1. neutral Sr atom interacting with a neutral Tc atom in vacuum, head-on approach along the lowest potential curve found, at the stated c.m. energy: scalar-relativistic PBE0 (remark: not checked against measurements) distance of closest approach r0 at E = 1 eV 1.974 Å, distance of closest approach r0 at E = 3 eV 1.829 Å, distance of closest approach r0 at E = 10 eV 1.616 Å, distance of closest approach r0 at E = 30 eV 1.400 Å, distance of closest approach r0 at E = 100 eV 1.140 Å, distance of closest approach r0 at E = 300 eV 0.906 Å
2. neutral Cl atom interacting with a neutral As atom in vacuum, head-on approach along the lowest potential curve found, at the stated c.m. energy: scalar-relativistic PBE0 (remark: not checked against measurements) distance of closest approach r0 at E = 1000 eV 0.516 Å, distance of closest approach r0 at E = 3000 eV 0.3421 Å
3. neutral Cr atom interacting with a neutral La atom in vacuum, head-on approach along the lowest potential curve found, at the stated c.m. energy: scalar-relativistic LDA (remark: not checked against measurements) distance of closest approach r0 at E = 1000 eV 0.614 Å, distance of closest approach r0 at E = 3000 eV 0.4411 Å
4. an isolated pair of neutral Tc and Os atoms, lowest electronic state found, head-on collision, by centre-of-mass energy: scalar-relativistic PBE0 (remark: not checked against measurements; lacks spin-orbit coupling, which matters here) distance of closest approach r0 at E = 1 eV 1.681 Å, distance of closest approach r0 at E = 3 eV 1.633 Å, distance of closest approach r0 at E = 10 eV 1.523 Å, distance of closest approach r0 at E = 30 eV 1.369 Å, distance of closest approach r0 at E = 100 eV 1.158 Å
5. neutral Ar atom interacting with a neutral Ru atom in vacuum, head-on approach along the lowest potential curve found, at the stated c.m. energy: scalar-relativistic ωB97M-V (remark: not checked against measurements) distance of closest approach r0 at E = 1000 eV 0.563 Å, distance of closest approach r0 at E = 3000 eV 0.3853 Å
6. neutral Sr atom interacting with a neutral Pb atom in vacuum, head-on approach along the lowest potential curve found, at the stated c.m. energy: scalar-relativistic ωB97M-V (remark: not checked against measurements) distance of closest approach r0 at E = 300 eV 0.989 Å, distance of closest approach r0 at E = 1000 eV 0.734 Å, distance of closest approach r0 at E = 3000 eV 0.531 Å
7. an isolated pair of neutral H and N atoms, lowest electronic state found, head-on collision, by centre-of-mass energy: scalar-relativistic Hartree-Fock (remark: not checked against measurements) distance of closest approach r0 at E = 1000 eV 0.0701 Å
8. neutral K atom interacting with a neutral Fe atom in vacuum, head-on approach along the lowest potential curve found, at the stated c.m. energy: scalar-relativistic MP2 (remark: not checked against measurements) distance of closest approach r0 at E = 1 eV 2.023 Å, distance of closest approach r0 at E = 3 eV 1.733 Å, distance of closest approach r0 at E = 100 eV 0.901 Å, distance of closest approach r0 at E = 300 eV 0.692 Å, distance of closest approach r0 at E = 1000 eV 0.4916 Å, distance of closest approach r0 at E = 3000 eV 0.3289 Å